Simulation summary

formula, symmetry, functional, result
In4Sb3Se, Cmmm, r2SCAN, D_calc 6.840 g/cm^3; mean nearest-neighbor separation 3.008 angstrom; unit-cell edge length a 8.604 angstrom; cell length b 12.06 angstrom; cell length c 4.228 angstrom; average distance from the In site to its 6 nearest neighbors 3.016 angstrom
Ca3Ga3Sn2VO14, P321, r2SCAN, D_calc 4.692 g/cm^3; mean nearest-neighbor separation 1.946 angstrom; unit-cell edge length a 8.251 angstrom; cell length c 5.053 angstrom; average distance from the Ga site to its 4 nearest neighbors 1.870 angstrom